First-principles data

Crystal  Space group  System  Theory  ρ_ph(300 K) from r2SCAN with any SOC correction [μΩ-cm]  Phonon-limited resistivity along the most conductive direction at 300 K [μΩ-cm]  Ratio of the resistivity along the least conductive direction to that along the most conductive  Conduction-electron mean free path at 300 K calculated with r2SCAN plus any correction for spin-orbit interaction [nm]  τ_Drude (300 K, r2SCAN, SOC-corrected where applicable) [fs]  r2SCAN resistivity of a square wire of width 8 nm at 300 K, including any spin-orbit correction [μΩ-cm]
trigonal C1 Hf6  P-3m1  spin-orbit: if heavy  the Boltzmann equation for a metal (on r2SCAN's electron-phonon coupling, with PBEsol's spin-orbit correction)  40.06  29.33  5.08  4.8  11.3  40.6
Zr2GeTe  P63/mmc  spin-orbit: if heavy  the Boltzmann equation for a metal (on r2SCAN's electron-phonon coupling, with PBEsol's spin-orbit correction)  33.30  30.09  1.41  13.0  26.1  66.6